bixbyite In2O3, pair made of a Zr substitutional on In and an O interstitial, defect charge -1, In site with CN = 6, host d(In–O) = 2.13–2.23 Å
functional: DFT-r2SCAN
remark: such values missed their lab check, which had only other elements
mean In 3d BE shift vs. defect-free bulk in the initial-state approximation (2 atoms 2.8 Å from the defect centre, lower-valued of 2 groups at this distance): -0.52 eV
initial-state chemical shift of the indium 3d binding energy, referenced to the perfect lattice, for the atom with the higher value of 2 distinct kinds lying 2.8 Å from the centre of the defect: -0.17 eV
initial-state shift in In 3d core-electron binding energy (ΔCEBE) from its perfect-crystal value, for a single atom 3.5 Å from the defect center: -0.29 eV

cubic InP in F-43m, pair made of a N substitutional on P and a P vacancy defect, charge state +1
functional: DFT-r2SCAN
remark: such values missed their lab check, which had only other elements; one k-point can split like atoms by about 0.3 eV
initial-state shift in In 3d core-electron binding energy (ΔCEBE) from its perfect-crystal value, for a single atom 1.6 Å from the defect center: 1.09 eV
initial-state shift in In 3d core-electron binding energy (ΔCEBE) from its perfect-crystal value, for a single atom 3.0 Å from the defect center: 0.47 eV
indium 3d initial-state core-level shift (CLS) in binding energy with respect to the pristine crystal, for the one atom with the lower value among 2 inequivalent types 3.1 Å from the center of the defect: 0.55 eV
initial-state chemical shift of the indium 3d binding energy, referenced to the perfect lattice, for the atom with the higher value of 2 distinct kinds lying 3.1 Å from the centre of the defect: 0.63 eV
initial-state shift in P 2p core-electron binding energy (ΔCEBE) from its perfect-crystal value, for a single atom 3.3 Å from the defect center: 0.34 eV
initial-state shift in In 3d core-electron binding energy (ΔCEBE) from its perfect-crystal value, for a single atom 3.5 Å from the defect center: 0.85 eV

CuAu-I ordered In0.5Ga0.5As, pair made of a Si substitutional on In and a Zn substitutional on Ga, q = 0, mostly random alloy modeled by alternating In/Ga (001) layers
functional: DFT-r2SCAN
remark: such values missed their lab check, which had only other elements; one k-point can split like atoms by about 0.3 eV
ΔE_B(In 3d) relative to the perfect crystal (initial state, mean of 2 atoms 3.6 Å from the defect centre): 0.01 eV
ΔE_B(Ga 2p) relative to the perfect crystal (initial state, mean of 2 atoms 3.6 Å from the defect centre): 0.04 eV
initial-state shift in Ga 2p core-electron binding energy (ΔCEBE) from its perfect-crystal value, for a single atom 4.6 Å from the defect center: 0.12 eV
initial-state shift in In 3d core-electron binding energy (ΔCEBE) from its perfect-crystal value, for a single atom 5.4 Å from the defect center: 0.11 eV
ΔE_B(Ga 2p) relative to the perfect crystal (initial state, mean of 2 atoms 5.4 Å from the defect centre): 0.16 eV